Q: What does r2SCAN meta-GGA give for an isolated sheet of Sc2SeTe2?
A: The E_vac − E_VBM is 5.68 eV.

Task: estimate the DFT (PBEsol) result for an isolated sheet of lead telluride (with the lattice vectors of SnTe).
Answer: E_vac − E_VBM 4.33 eV

Q: What does DFT (PBEsol) give for an isolated sheet of GaBiTe3 (remark: doubtful)?
A: The E_vac − E_VBM is 4.27 eV.

Task: estimate the HSE06@PBE result for an isolated sheet of molybdenum trioxide (biaxial strain ε_∥ = -2%).
Answer: E_vac − E_VBM 9.49 eV

Task: estimate the HSE06@PBE result for an isolated sheet of InBi2Sb3S9 (remark: doubtful).
Answer: E_vac − E_VBM 5.97 eV

Task: estimate the DFT (PBE) result for an isolated sheet of cadmium chloride.
Answer: E_vac − E_VBM 8.04 eV

Q: What does DFT (PBE) give for an isolated sheet of Sn3HfSe6S2 (biaxial strain ε_∥ = +0.75%)?
A: The E_vac − E_VBM is 6.01 eV.

Q: What does r²SCAN+rVV10 give for an isolated sheet of BiSb3Te6?
A: The E_vac − E_VBM is 5.18 eV.

Task: estimate the LAK result for an isolated sheet of SnGePCl (biaxial strain ε_∥ = +2.25%).
Answer: E_vac − E_VBM 5.72 eV

Task: estimate the DFT (PBE) result for an isolated sheet of PbSnSSe (remark: doubtful).
Answer: E_vac − E_VBM 3.62 eV

Q: What does DFT-LDA give for a sheet of Pb2Sn2I7Br (+4% biaxial strain in its plane) (remark: doubtful)?
A: The E_vac − E_VBM is 6.49 eV.

Task: estimate the optB88-vdW result for an isolated sheet of antimony trisulfide (biaxial strain ε_∥ = +1.5%).
Answer: E_vac − E_VBM 5.68 eV

Q: What does DFT (PBEsol) give for an isolated sheet of BiInSTe2 (remark: doubtful)?
A: The E_vac − E_VBM is 5.45 eV.

Q: What does HSE06@PBE give for an isolated sheet of GeBi2SeTe3 (remark: doubtful: the step to a band edge, which was taken from another method's bands, may not hold here)?
A: The E_vac − E_VBM is 4.60 eV.

Q: What does r2SCAN meta-GGA give for a sheet of HgI2 (on the lattice of CdI2)?
A: The E_vac − E_VBM is 6.39 eV.

Q: What does PBE0@PBE give for an isolated sheet of PbMgO2 (remark: doubtful)?
A: The E_vac − E_VBM is 5.65 eV.